Simulation summary

Q: What does r²SCAN+U and HSE06 give for BaCo2(PO4)2 (P21/c)?
A: The electronic permittivity is 2.71, the ionic permittivity is 5.39, the refractive index is 1.65, the birefringence is 0.038, the reflectance below the gap is 0.060 and the electronic polarisability is 16.2 Å³ per formula unit.

Q: What does r²SCAN+U and HSE06 give for Co5GaS8 (F-43m)?
A: The electronic permittivity is 12.7, the ionic permittivity is 1.29, the refractive index is 3.57, the birefringence is 0.000, the reflectance below the gap is 0.316 and the electronic polarisability is 41.8 Å³ per formula unit.

Task: estimate the DFT-HSE06 result for AgMgInSe3 (Cm).
Answer: electronic permittivity 5.89, refractive index 2.43, birefringence 0.027, reflectance below the gap 0.173 and electronic polarisability 24.0 Å³ per formula unit

Q: What does r²SCAN and r²SCAN+rVV10 give for Ba3TeS2 (P-3m1)?
A: The electronic permittivity is 4.84, the ionic permittivity is 7.65, the refractive index is 2.20, the birefringence is 0.017, the reflectance below the gap is 0.141 and the electronic polarisability is 28.8 Å³ per formula unit.

Q: What does DFT-r2SCAN give for Ba2NbO3N (Cmcm) (remark: has imaginary modes)?
A: The electronic permittivity is 5.92, the refractive index is 2.43, the birefringence is 0.572, the reflectance below the gap is 0.174, the electronic polarisability is 17.0 Å³ per formula unit and the highest polar longitudinal frequency is 918 cm-1.

Q: What does DFT-r2SCAN give for orthorhombic indium(III) molybdate (remark: has imaginary modes)?
A: The electronic permittivity is 2.96, the ionic permittivity is 3.39, the refractive index is 1.72, the birefringence is 0.027, the reflectance below the gap is 0.070 and the electronic polarisability is 29.7 Å³ per formula unit.

Q: What does DFT-r2SCAN give for Zn2Ti3O8 (P63mc) (remark: has imaginary modes)?
A: The electronic permittivity is 5.25, the refractive index is 2.29, the birefringence is 0.384, the reflectance below the gap is 0.154, the electronic polarisability is 19.8 Å³ per formula unit and the highest polar longitudinal frequency is 737 cm-1.

Task: estimate the DFT-HSE06 result for CsAsOF4 (P21/c).
Answer: electronic permittivity 2.14, refractive index 1.46, birefringence 0.036, reflectance below the gap 0.035 and electronic polarisability 7.79 Å³ per formula unit